## Rh3InGaS2 (rhodium indium gallium sulfide) (space group R-3m)
DFT-r2SCAN results
C33: 202.9 GPa
C44: 42.24 GPa
Poisson's ratio (Voigt–Reuss–Hill average): 0.305
polycrystalline P-wave velocity: 4.977 km/s
transverse sound velocity vt of the polycrystalline aggregate: 2.634 km/s
Debye temperature from elastic constants: 341.4 K

## WSi2 (tungsten silicide) (space group Cmcm)
TASK results
N(E) within ~0.4 eV of EF: 0.294 states/eV per atom

## YInAlN3 (yttrium indium aluminum nitride) (space group P2_1), neutral Al-on-Y antisite defect, 36-atom cell
DFT-HSE06 results
computed largest eigenvalue gap in the neighborhood of the Fermi level: 2.918 eV
computed HOMO-LUMO gap: 2.918 eV

## Ta4VGe3 (tantalum vanadium germanide) (space group C2/c), neutral missing Ge atom (next to 2 Ge and 8 Ta), 32-atom cell
DFT-r2SCAN results
mean outward NN displacement Δr around the defect: -0.077 Å
largest atomic shift in the host crystal: 0.153 Å

## B2 IrAl, Sb atom occupying an Al lattice site, 1 in 16
DFT-PBEsol results
N(E) within ~0.4 eV of EF: 0.549 states/eV per atom

## ZrS (zirconium sulfide) (space group I4_1md), Hf atom occupying a Zr lattice site, 1 in 18
AM05 results
computed HOMO-LUMO gap: 0.000 eV

## Y2Pt8P (yttrium platinum phosphide) (space group Cm), neutral missing Pt atom (site 4 of 5), 33-atom cell
DFT-r2SCAN results
N(E) within ~0.4 eV of EF: 0.441 states/eV per atom

## La4B2O4N (space group Cm)
TPSS results
N(E) within ~0.4 eV of EF: 0.335 states/eV per atom